formula; functional; remark; reaction energy for separately adsorbed reactants and products [eV]
MoF5* + SiI3* → MoF4* + SiFI3* over the Mo/Si-terminated (110) surface of the tetragonal polymorph of MoSi2; optB88-vdW//rev-vdW-DF2; this method puts whole depositions too far uphill; -0.94
*SiCl2SiCl3 → *SiCl3 + *SiCl2 on the Si-terminated (110) facet of Mo5Si3; rev-vdW-DF2; not checked against measurements; -0.55
I-elimination step cyclo[C(CH2CH3)(SiI2)CHCHCHCH]* → cyclo[C(CH2CH3)(SiI)CHCHCHCH]* + I* on a CoSi2(110) slab with Co/Si termination; optB88-vdW//rev-vdW-DF2; not checked against measurements; -0.37
reaction CHCCHCHCHCCH* + O* → CHCCHCHCHCC* + OH* on the Rh(100) surface; RPBE//rev-vdW-DF2; not checked against measurements; 0.13